Computed values

CuZr₂N₃ in P6₃/mmc by r²SCAN → density 6.03 g/cm³, energy above competing phases 34 meV/atom, cohesive energy 6.31 eV/atom
BaSiBi in C2/m by r²SCAN → density 6.12 g/cm³, energy above competing phases 178 meV/atom, cohesive energy 3.55 eV/atom, states at Fermi level 0.12 per eV per atom
Hf₂Ag₃B₃ in Cmcm by r²SCAN → density 11.06 g/cm³, energy above competing phases 52 meV/atom, cohesive energy 5.55 eV/atom, states at Fermi level 0.25 per eV per atom
Zn₄TiO₅ in Cmc2₁ by r2SCAN+U → density 5.60 g/cm³, energy above competing phases 50 meV/atom, states at Fermi level 0.03 per eV per atom
Ni₂Sc₂Te₅ in P1̄ by r2SCAN+rVV10 → density 5.99 g/cm³, energy above competing phases 126 meV/atom, cohesive energy 4.19 eV/atom, states at Fermi level 0.37 per eV per atom
FePb₂Sb in P1̄ by r2SCAN+rVV10 → density 8.93 g/cm³, energy above competing phases 62 meV/atom, cohesive energy 3.45 eV/atom, states at Fermi level 0.38 per eV per atom
Mg₂CrBi in P4/nmm by r2SCAN+rVV10 → density 5.54 g/cm³, energy above competing phases 319 meV/atom, cohesive energy 2.36 eV/atom, states at Fermi level 0.42 per eV per atom
Ba2SrFeN3 in P4/nmm by r²SCAN → density 5.16 g/cm³, energy above competing phases 298 meV/atom, cohesive energy 4.02 eV/atom, states at Fermi level 0.67 per eV per atom
BaMgMnN₂ in P4/nmm by r²SCAN → density 4.86 g/cm³, energy above competing phases 136 meV/atom, cohesive energy 3.97 eV/atom
Ba₂NiPdO₅ in P1̄ by r2SCAN+U → density 5.96 g/cm³, energy above competing phases 36 meV/atom
SiTe₂Se₂ in P2₁ by r2SCAN+rVV10 → density 4.62 g/cm³, energy above competing phases 30 meV/atom, cohesive energy 3.32 eV/atom
Sr₂VO₄F in C2/m by r²SCAN → density 4.22 g/cm³, energy above competing phases 72 meV/atom, cohesive energy 5.85 eV/atom
InGa₃Se₆ in Cmc2₁ by r2SCAN+rVV10 → density 5.24 g/cm³, energy above competing phases 6 meV/atom, cohesive energy 3.48 eV/atom
Na₂W₄O₁₃ (sodium tetratungstate) in P1̄ by r²SCAN → density 6.42 g/cm³, energy above competing phases 83 meV/atom, cohesive energy 5.97 eV/atom
Cr₅C₂Se in P1 by r²SCAN → density 6.07 g/cm³, energy above competing phases 150 meV/atom, cohesive energy 4.43 eV/atom, states at Fermi level 0.41 per eV per atom
TiNiAs₂ in P3̄m1 by r2SCAN+rVV10 → density 6.91 g/cm³, cohesive energy 4.68 eV/atom, states at Fermi level 0.533 per eV per atom